Computed values

Crystal; Symmetry; Functional; Remark; Result
monoclinic HfV6Mn2; C2/m, monoclinic; r2SCAN; -; "density 8.178 g/cm³; mean distance to the nearest neighbour 2.494 Å; lattice constant a 9.634 Å; lattice constant b 2.950 Å; lattice constant c 9.090 Å; β of the conventional cell 111.0 °"
orthorhombic HgAlNO; Pmma, orthorhombic; HSE06; -; "density 6.716 g/cm³; mean distance to the nearest neighbour 1.861 Å; lattice constant a 6.242 Å; lattice constant b 3.269 Å; lattice constant c 6.243 Å; mean distance from the Hg site to its 4 nearest neighbours 2.581 Å"
monoclinic Y2NiIn; P2_1/m, monoclinic; r2SCAN; -; "density 6.319 g/cm³; mean distance to the nearest neighbour 2.819 Å; lattice constant a 6.133 Å; lattice constant b 4.802 Å; lattice constant c 6.813 Å; β of the conventional cell 113.0 °"
tetragonal TiCr2Ga5; I4/mmm, tetragonal; r2SCAN; not the ground state; "density 6.854 g/cm³; mean distance to the nearest neighbour 2.644 Å; lattice constant a 3.926 Å; lattice constant c 15.73 Å; mean distance from the Cr site to its 12 nearest neighbours 2.744 Å"